First-principles data

BiSb5Te9 in P3m1, Cd on the Bi site (Cd(Bi)), 1 of 4 replaced by r²SCAN+D3(BJ) (remark: doubtful) → substitution energy 0.08 eV
Cs2PtF4Cl2 in I4/mmm, Ba on the Cs site (Ba(Cs)), 1 of 8 replaced by LDA (remark: doubtful: it includes the strain energy of another functional's geometry) → substitution energy -2.56 eV
Sb4Te3 in R-3m, Mn substituting for Sb (6-fold site), 1 in 28 by TM (remark: doubtful: it includes the strain energy of another functional's geometry) → substitution energy -0.17 eV
Ca2RhAgN in P4/mmm, Sr on the Ca site (Sr(Ca)), 1 of 12 replaced by HSE06 → substitution energy 0.26 eV
Cu2CdSiS4 in Pmn2_1, As on the S site (As(S)) (site 1 of 3), 1 of 16 replaced by MACE-MPA-0 (machine-learned potential) → substitution energy 1.23 eV
SrHf3N4 in P6_3/mmc, P on the N site (P(N)) (6-fold site), 1 of 24 replaced by HSE06 (remark: doubtful: it includes the strain energy of another functional's geometry) → substitution energy 2.68 eV
KYRuH6 in F-43m, Sr on the K site (Sr(K)), 1 of 8 replaced by optB86b-vdW (remark: doubtful: it includes the strain energy of another functional's geometry) → substitution energy -1.17 eV
MoNiAs in P-62m, P on the As site (P(As)) (3-fold site), 1 of 9 replaced by LDA (remark: doubtful: it includes the strain energy of another functional's geometry) → substitution energy -1.08 eV
PtIn2 in Fm-3m, Pb on the Pt site (Pb(Pt)), 1 of 8 replaced by PBEsol → substitution energy 1.96 eV
CaNb6Sn6 in P6/mmm, Ga on the Sn site (Ga(Sn)) (site 1 of 3), 1 of 12 replaced by TM (remark: doubtful: it includes the strain energy of another functional's geometry) → substitution energy 0.59 eV
Ti3Ni4 in R-3, Bi on the Ti site (Bi(Ti)), 1 of 12 replaced by PBEsol (remark: doubtful: the cells may differ in a second way, such as a distortion that only some of them made, so their differences needn't come from the stated change) → substitution energy 1.16 eV
LaScZn2 in P4/mmm, Y on the La site (Y(La)), 1 of 8 replaced by SevenNet-l3i5 (machine-learned potential) → substitution energy -0.05 eV
BaSrTiSe4 in P2_1/m, Zr on the Ti site (Zr(Ti)), 1 of 4 replaced by r2SCAN → substitution energy -0.20 eV
M-YNbO4, La on the Nb site (La(Nb)), 1 of 4 replaced by HSE06 (remark: doubtful: it includes the strain energy of another functional's geometry) → substitution energy 4.25 eV
Ti8GaC4 in C2/m, Ta on the Ti site (Ta(Ti)) (site 2 of 2), 1 of 16 replaced by r²SCAN+rVV10 → substitution energy 0.23 eV
ScZn2BiO6 in R3, Au on the Zn site (Au(Zn)) (site 2 of 2), 1 of 8 replaced by vdW-DF-cx (remark: doubtful: it includes the strain energy of another functional's geometry) → substitution energy 4.98 eV
Ti2Ir2Co2ZnGa in P-4m2, Li on the Zn site (Li(Zn)), 1 of 4 replaced by PBEsol → substitution energy 0.36 eV
Ca2NiWO6 in P21/c, Pt substituting for Ni, 1 in 4 by LDA (remark: doubtful: it includes the strain energy of another functional's geometry) → substitution energy 2.57 eV
Ag2Cu3In in P3m1, Zn on the Ag site (Zn(Ag)) (site 3 of 4), 1 of 16 replaced by PET-OMat-S (machine-learned potential) (remark: doubtful: the cells may differ in a second way, such as a distortion that only some of them made, so their differences needn't come from the stated change) → substitution energy -0.39 eV
Zn2SiO5 in Imm2, Ga on the Si site (Ga(Si)), 1 of 4 replaced by r²SCAN+D4 → substitution energy 5.30 eV
CuGa5 in I4/mcm, Ni on the Cu site (Ni(Cu)), 1 of 4 replaced by PBEsol → substitution energy -1.05 eV
ZrSiO4 in I4_1/amd, H on the O site (H(O)), 1 of 24 replaced by WC (remark: doubtful: it includes the strain energy of another functional's geometry) → substitution energy 6.48 eV
rock-salt GaN in Fm-3m, W substituting for Ga, 1 in 16 by r²SCAN+D3(BJ)-ATM → substitution energy 2.26 eV
Sr3Pd in Cmcm, Hf on the Sr site (Hf(Sr)) (14-fold site), 1 of 18 replaced by SCAN+rVV10 (remark: doubtful: it includes the strain energy of another functional's geometry) → substitution energy 1.83 eV
ordered Ge0.125Si0.875 in R3m, Al on the Si site (Al(Si)) (site 12 of 14), 1 of 42 replaced by MACE-MPA-0 (machine-learned potential) → substitution energy 0.39 eV
β1-Cu3Al in Fm-3m, Sb substituting for Al, 1 in 8 by HSE06 → substitution energy 1.07 eV
Y2BiO2 in I4/mmm, Zr on the Bi site (Zr(Bi)), 1 of 5 replaced by r²SCAN+SOC (remark: doubtful: it includes the strain energy of another functional's geometry) → substitution energy 2.64 eV
Mo4NiCuAl10 in Pmmm, Sn on the Al site (Sn(Al)) (next to 6 Al, 2 Cu and 4 Mo), 1 of 20 replaced by r²SCAN+rVV10 (remark: doubtful: it includes the strain energy of another functional's geometry) → substitution energy 0.89 eV
ScGeTe3, Se substituting for Te (next to 3 Ge and 3 Sc) in a sheet, 1 in 12 by r²SCAN+SOC (remark: doubtful: it includes the strain energy of another functional's geometry) → substitution energy -0.69 eV
CrNi5 in P-62m, Al on the Ni site (Al(Ni)) (next to 3 Cr and 9 Ni), 1 of 30 replaced by r²SCAN+rVV10 (remark: doubtful: it includes the strain energy of another functional's geometry) → substitution energy -1.20 eV
stibioclaudetite (SbAsO3) in P2_1/c, Pb on the Sb site (Pb(Sb)), 1 of 8 replaced by rVV10 → substitution energy 1.37 eV
ScNbC2 in P63/mmc, La substituting for Sc, 1 in 8 by PBEsol → substitution energy 2.98 eV